First-principles data

a-HfO$_2$ (6.7 OH/nm²), reaction Hf(NMe2)4 → HfC8H24N4(H)* (in which the surface's O-H bond parts, with what it took from the surface in brackets; Hf(NMe2)4 = tetrakis(dimethylamido)hafnium) at a full inhibitor layer of dichlorodimethylsilane (bound by SiMe2Cl2 + H* → SiC2H6Cl* + HCl; 3.3 per nm²), less one molecule per cell,, 1.19 nm² cell, gas at 10 Pa; transition-state theory on rev-vdW-DF2//r2SCAN+rVV10 (remark: not checked against measurements; a product has no bond to the surface, and might desorb; one patch of a glass that a learned potential made; the product can fall back, so it assumes a further step that takes 1 s; with estimated vibrations); log₁₀ of the net reaction rate per surface site (s⁻¹) at 150 °C, side reactions ignored: -17.8; log₁₀ of the net reaction rate per surface site (s⁻¹) at 250 °C, side reactions ignored: -18.3; log₁₀ of the net reaction rate per surface site (s⁻¹) at 350 °C, side reactions ignored: -18.7